Benchmark for Sr3Fe2O7 (I4/mmm)

### Lattice constant a
| source | value | notes |
|---|---|---|
| r2SCAN meta-GGA | 3.83 Å | calculated |
| measured | 3.864 Å | Ruddlesden-Popper n=2 |
| measured | 3.868 Å | n = 2 Ruddlesden-Popper, ceramic, 298 K, oxygen-deficient (7-delta), in air, X-ray powder diffraction |

### Lattice constant c
| source | value | notes |
|---|---|---|
| r2SCAN meta-GGA | 20.11 Å | calculated |
| measured | 20.158 Å | n = 2 Ruddlesden-Popper, ceramic, 298 K, oxygen-deficient (7-delta), in air, X-ray powder diffraction |
| measured | 20.146 Å | Ruddlesden-Popper n=2 |